Calculated properties

Formula; System; Method; Remark; Result
amorphous SiO2 with 4.1 OH per nm²; "reaction O-H* + HfCp2Cl2 → O-Hf(C5H5)2Cl* + HCl (HfCp2Cl2 = dichlorobis(cyclopentadienyl)hafnium) at a full inhibitor layer of bis(dimethylamino)dimethylsilane (bound by SiMe2(NMe2)2 + H* → SiC4H12N* + C2H7N; 2.1 per nm²), less one molecule per cell,, 1.45 nm² cell, gas at 10 Pa"; transition-state theory on rev-vdW-DF2//r2SCAN+rVV10; "not checked against measurements; one patch of a glass that a learned potential made; the reference layer relaxed to a lower form; the slab has a lower form; with estimated vibrations"; "kB T² d ln k/dT for the reaction from the adsorbed state at 250 °C 1.22 eV; base-10 logarithm of the unimolecular rate constant from the adsorbed state in s⁻¹ at 250 °C 0.0; log10 of the rate constant of the reverse reaction in s⁻¹ at 250 °C 7.7; log10 of the reactive sticking coefficient at 250 °C -11.0"
bare (110) face of tungsten; "reaction Hf(NMe2)4 → C8H23HfN4* + H* (by C-H scission; Hf(NMe2)4 = tetrakis(dimethylamido)hafnium) at a full inhibitor layer of (dimethylamino)trimethylsilane (bound by SiMe3(NMe2) → SiC5H14N* + ½ H2; 2.0 per nm²), 1.48 nm² surface unit cell, gas-phase pressure of 10 Pa"; transition-state theory on rev-vdW-DF2//r2SCAN+rVV10; "not checked against measurements; an unconfirmed saddle; the inhibitors move aside, over an unknown barrier; with estimated vibrations"; "kB T² d ln k/dT for the reaction from the adsorbed state at 250 °C 0.79 eV; base-10 logarithm of the unimolecular rate constant from the adsorbed state in s⁻¹ at 250 °C 0.9; log10 of the rate constant of the reverse reaction in s⁻¹ at 250 °C 7.8; log10 of the reactive sticking coefficient at 250 °C -13.8"
OH/NH-covered β-Si₃N₄(0001), with 6.0 OH nm⁻² and 6.0 NH nm⁻²; "reaction O-H* + HfCl4 → O-HfCl3* + HCl at a full inhibitor layer of bis(dimethylamino)dimethylsilane (bound by SiMe2(NMe2)2 + H* → SiC4H12N* + C2H7N; 2.0 per nm²), 1.50 nm² surface unit cell, gas-phase pressure of 10 Pa"; transition-state theory on HSE06-D3(BJ)//r2SCAN+rVV10; "not checked against measurements; the slab has a lower form; with estimated vibrations"; "kB T² d ln k/dT for the reaction from the adsorbed state at 250 °C 1.37 eV; base-10 logarithm of the unimolecular rate constant from the adsorbed state in s⁻¹ at 250 °C -0.1; log10 of the rate constant of the reverse reaction in s⁻¹ at 250 °C 10.3; log10 of the reactive sticking coefficient at 250 °C -9.8"
amorphous Al2O3 with 7.2 OH per nm²; reaction O-H* + AlMe2(OiPr) → O-AlMe2* + iPrOH (AlMe2(OiPr) = isopropoxodimethylaluminium), 1.11 nm² cell, gas at 10 Pa; transition-state theory on optB88-vdW//r2SCAN+rVV10; "r2SCAN+rVV10 missed its lab check on sticking probabilities; an unconfirmed saddle; includes a surface proton's move; one patch of a glass that a learned potential made; the slab has a lower form; with estimated vibrations"; "kB T² d ln k/dT for the reaction from the adsorbed state at 250 °C 0.18 eV; base-10 logarithm of the unimolecular rate constant from the adsorbed state in s⁻¹ at 250 °C 12.0; log10 of the rate constant of the reverse reaction in s⁻¹ at 250 °C 12.6"
a-HfO₂ slab with 6.7 surface OH per nm²; "reaction [C5H7O2]* + HfCp2Cl2 → Cl* + [C5H7O2]Hf(C5H5)2Cl* (HfCp2Cl2 = dichlorobis(cyclopentadienyl)hafnium) at a full inhibitor layer of acetylacetone (enol) (bound by Hacac + OH* → C5H7O2* + H2O; 3.3 per nm²), 1.19 nm² surface unit cell, gas-phase pressure of 10 Pa"; transition-state theory on HSE06-D3(BJ)//r2SCAN+rVV10; "not checked against measurements; from a constrained structure, not a true saddle; one patch of a glass that a learned potential made; with estimated vibrations"; "kB T² d ln k/dT for the reaction from the adsorbed state at 250 °C 2.24 eV; base-10 logarithm of the unimolecular rate constant from the adsorbed state in s⁻¹ at 250 °C -8.1; log10 of the rate constant of the reverse reaction in s⁻¹ at 250 °C -1.3; log10 of forward reaction events per site per second at 250 °C, disregarding the reverse reaction -15.0"
bare TiN(100); reaction C6H6 → C6H5* + H* (by C-H scission, on the surface's metal atoms), 1.16 nm² cell, gas at 10 Pa; transition-state theory on rev-vdW-DF2//r2SCAN+rVV10; "this method missed its lab check on sticking probabilities; its electronic state is in doubt"; "kB T² d ln k/dT for the reaction from the adsorbed state at 250 °C 1.74 eV; base-10 logarithm of the unimolecular rate constant from the adsorbed state in s⁻¹ at 250 °C -3.7; log10 of the rate constant of the reverse reaction in s⁻¹ at 250 °C 7.3; log10 of the reactive sticking coefficient at 250 °C -13.8"
bare (0001) face of ruthenium; "reaction TiCl4 → TiCl4* (between the inhibitors) at a full inhibitor layer of bis(dimethylamino)dimethylsilane (bound by SiMe2(NMe2)2 → SiC6H17N2* + ½ H2; 1.9 per nm²), 1.57 nm² surface unit cell, gas-phase pressure of 10 Pa"; transition-state theory on optB88-vdW//r2SCAN+rVV10; "not checked against measurements; from a constrained structure, not a true saddle; the adsorbed precursor is ionized, so this holds only at about one per cell; the inhibitors move aside, over an unknown barrier; the top may be a constrained point on the way into the layer; with estimated vibrations"; "kB T² d ln k/dT for the reaction from the adsorbed state at 250 °C 0.41 eV; base-10 logarithm of the unimolecular rate constant from the adsorbed state in s⁻¹ at 250 °C 9.1"